First-principles data

At the rev-vdW-DF2//r2SCAN+rVV10 level, the reaction PHC(CH3)3* → PH* + H* + CH2C(CH3)2(g) (β-hydride elimination; the group's β H atom goes to a surface Ge atom that is two bonds from its site) at the two atoms of one dimer (Ge-PHC(CH3)3 and Ge-H) on Ge monolayer on Si(001)-(2×1), bare except at the reaction site (2.36 nm² surface cell) (remark: not checked against measurements) shows a forward activation energy of 2.16 eV and a barrier for the back reaction out of an intermediate of 1.16 eV.
At the HISS level, an O vacancy near the interface of Al2O3 on As-terminated In0.5Ga0.5As(001) (5.2 Å into the amorphous Al2O3 from interface 1, the upper As-terminated (001) face of In0.5Ga0.5As against Al2O3, at a site bonded to 3 Al) (remark: one site in one model; one charge is only metastable; the glass itself may hold the carrier; the same calculation in HSE06 missed its lab check) shows a defect transition level (+1/0) above E_V of In0.5Ga0.5As of 1.03 eV.
According to rev-vdW-DF2//r2SCAN+rVV10, the etch step (*N)2SiF2 + HF(g) → (*N)SiF3 + *NH (HF breaking the Si-N back bond, with a neighbouring group of the surface as the proton's relay; once the site has reacted with 1 HF) on Si3N4 (amorphous, surface NH2: 4.3 nm⁻², surface NH: 4.3 nm⁻²) (at the Si atom initially bonded to two F (1.59, 1.61 Å) and two N (1.73, 1.75 Å), 1.73 Å bond cleaved, 1.16 nm² surface cell) (remark: not checked against measurements; its edge-sharing tetrahedra may be unusually reactive; one patch of a glass that a learned potential made; one site of one small amorphous model; the surface is metastable, as it has a lower form) has an energy change on forming the product from the separated reactants of -0.05 eV.
At the r2SCAN with semicore states level, an In atom (bonded to 5 O at 2.09 to 2.17 Å) in In-Zn-O in the amorphous phase (In:Zn at. ratio 2:1) (quenched structure 4, no defects) (remark: such values missed their lab check, which had only other elements; a learned potential made the glass) shows an indium-115 quadrupolar coupling C_Q of 272 MHz.
At the binary-encounter-Bethe (BEB) theory on G0W0 levels//ωB97X-D3(BJ) level, gaseous Ti(NH2)3(NMe2) (name: triamido(dimethylamido)titanium) (remark: not checked against measurements) shows a total electron-impact ionization cross section at 70 eV of 22.2 Å², a total electron-impact ionization cross section at 100 eV of 21.6 Å², a total electron-impact ionization cross section at 200 eV of 17.3 Å², a total electron-impact ionization cross section at 500 eV of 10.2 Å² and a total electron-impact ionization cross section at 1000 eV of 6.21 Å².
According to r2SCAN, an isolated [100] nanowire with a diameter of 0.56 nm, made of TiAl in No. 123 (hkl of the 4-atom cell, Al3Ti3 repeat unit (6 atoms), 300 K, longitudinal conduction) (remark: not checked against measurements; magnetic here, unlike the bulk, perhaps spuriously; functionals differ widely on its moments; another spin state competes) has a Sharvin conductance at a Fermi-level offset of -0.2 eV of 1.89 G₀, a Sharvin conductance at a Fermi-level offset of -0.1 eV of 1.14 G₀, a Sharvin conductance at a Fermi-level offset of +0.1 eV of 1.22 G₀ and a Sharvin conductance at a Fermi-level offset of +0.2 eV of 1.49 G₀.
At the r2SCAN+rVV10 level, the reaction Ta-O-H* + SiH(NMe2)3 → Ta-O-SiH(NMe2)2* + HNMe2 (next cycle's ligand exchange; following O-H* + TaCl5 → O-TaCl4* + HCl and then O-TaCl4* + H2O → O-TaCl3(OH)* + HCl and then O-TaCl3(OH)* + H2O → O-TaCl2(OH)2* + HCl and then O-TaCl2(OH)2* + H2O → O-TaCl(OH)3* + HCl and then O-TaCl(OH)3* + H2O → O-Ta(OH)4* + HCl; the grafted Ta is bonded to one O and one OH of the surface) on (101) surface of α-cristobalite SiO2 with 4.9 Q³ silanols per nm² (1.63 nm² supercell) (remark: not checked against measurements) shows an adsorption energy prior to reaction (negative values indicate binding) of -1.35 eV, an E_rxn (non-interacting reactants to non-interacting products) of -1.04 eV, a reaction energy at the best site found, after byproduct desorption and relative to the separated reactants of -1.22 eV, a ΔE (separated reactants → adsorbed products, before desorption) of -1.47 eV and a desorption energy of the gas-phase product of 0.43 eV.
According to DD-RSH-CAM, a substitutional sodium impurity at the tin site in cassiterite (SnO2) (remark: this charge state isn't settled) has a Na–O nearest-neighbour bond length for charge 0 of 2.10 Å and an off-center displacement of Na (charge state 0) of 0.12 Å.
At the r2SCAN level, Si_In-H complex near the a-HfO2/a-In2O3 interface (distance from interface 1 into the amorphous In2O3: 3.1 Å) (remark: one site in one model; includes a wider rearrangement of the stack; its depth differs with its charge; not checked against measurements) shows a dissociation energy for release of a free H atom, E_F = E_VBM of a-In2O3 of 4.85 eV and a hydrogen binding energy (positive when bound, relative to the free atom) for a midgap Fermi level in amorphous In2O3 of 4.18 eV.
At the r2SCAN level, a substitutional bromine impurity at the oxygen site in YAG (Y3Al5O12) shows a Br–O nearest-neighbour bond length for charge +5 of 1.77 Å, an off-center displacement of Br (charge state +5) of 1.07 Å, a Br–O nearest-neighbour bond length for charge +4 of 1.80 Å, an off-center displacement of Br (charge state +4) of 0.88 Å, a Br–Al nearest-neighbour bond length for charge +2 of 2.47 Å and an off-center displacement of Br (charge state +2) of 0.57 Å.
According to TASK, missing O atom with F added, near the boundary of amorphous La2O3 on amorphous SiO2 (distance from interface 1 into the amorphous La2O3: 6.1 Å) (remark: one site in one model; a metastable level in HSE06; includes a wider rearrangement of the stack; the same calculation in HSE06 missed its lab check) has a +2/+1 CTL referenced to the VBM of amorphous La2O3 of 0.38 eV.
At the r2SCAN level, a free-standing 0.98 nm diameter [0001] nanowire of Al3Ir in P63/mmc (38 atoms per repeat, as Al28Ir10) shows a bond deficit of the ideal cut normalised to the bulk bond count (r_cut = 3.06 Å) of 25 % and a proportion of under-coordinated atoms in the unrelaxed, as-cut geometry of 74 %.
At the r2SCAN+rVV10 level, near-interface regular Si–O bond, a-HfO2 on a-SiO2 (1.3 Å into the amorphous SiO2 from interface 1, total charge 0, reaction: among the atoms of Si-O + HCl, a step that breaks Cl-H and forms O-H and Si-Cl) (remark: one path at one site in one model; a more direct path may be much lower; the climb out of an intermediate well exceeds this barrier; more than one step, with one saddle converged; not checked against measurements) shows a barrier height for the reverse reaction of 0.18 eV.
According to DD-PBE0 on HSE06 geometries, the copper-tin pair (Cu_i–Sn_Si) in diamond cubic Si in No. 227 (charge 0, spin 1/2, about C2v symmetry, nucleus: Si with 4 Si at 2.35 to 2.36 Å, 4.8 Å from the atom with the most spin, mean of 2 alike) (remark: probably depends on the cell's size; the isotropic part lacks core polarization) has a Si-29 contact hyperfine constant of -72.7 MHz and an axial spin-dipolar term b of the ²⁹Si A-tensor (A∥ = a_iso + 2b) of -2.48 MHz.
According to rev-vdW-DF2, the band of the symmetric Rh-O stretch of O bonded to three Rh (one mode per cell) at the reacting site after the step OMe* → O* + CH3* (earlier: OMe is adsorbed alone) on clean Rh(111) (cell area 1.0 nm²) (remark: not checked against measurements; the product may have lower forms) has an out-of-plane IR intensity per cell of 4.3 km/mol.
According to r2SCAN, an Al atom (bonded to 1 O at 1.90 Å and 7 Ti at 2.61 to 3.11 Å; 3.2 Å from the defect's centre; in the electrode's outer plane) at Al on Hf's site (2.9 Å into the amorphous HfO2 from the electrode's outer plane) in a stack of a-HfO2 between two Ti3AlC(001) contacts (remark: one small model of the interface; includes a wider rearrangement of the stack; the stack's own moments are left out) has a ground-state Bader charge of Al of -0.48 e.